First-principles data

Within r2SCAN-L, monoclinic Mo3VS2Se6 (No. 6) is found to have a DOS near EF (about ±0.4 eV) of 0.309 states/eV per atom.

Within PBEsol, neutral V_Hf in trigonal HfIr3B4 (No. 147) (48-atom cell) is found to have a DOS near EF (about ±0.4 eV) of 0.190 states/eV per atom.

Within r2SCAN, Fe_Ru (7-fold site) in trigonal Ru3Co4Ge2Si2 (No. 156) (1 in 9) is found to have a substitution energy of 0.0 eV.

A (1 0 1) slab of tetragonal PdNi2Al3 (No. 123) (13.8 Å film) was studied in PBEsol, where its work function φ equals 4.4 eV.

Within r2SCAN, the (11-20) surface of Fe5Ge (P-3m1) (8.0 Å film) is found to have a DOS near EF (about ±0.2 eV) of 0.552 states/eV per atom, a DOS spin polarization near EF of -39.36 % and a largest atomic spin magnetic moment of 2.970 μB.

Within HSE06, the (100) surface of MoAs2 (Cmc21) (9.7 Å film) is found to have a calculated electronic band gap of 0.0 eV. Measurements on bulk MoAs2 (C2/m) find a band gap of 0 eV (a metal, no gap).

Within PBEsol, In_Sr in cubic perovskite strontium metasilicate (1 in 8) is found to have a M_tot per cell of 1 μB and a largest atomic spin magnetic moment of 0.434 μB.

A (1 0 0) slab of tetragonal Sr2Ti2As2OF2 (No. 139) (4.0 Å film) was studied in HSE06, where its calculated electronic band gap equals 0.8 eV.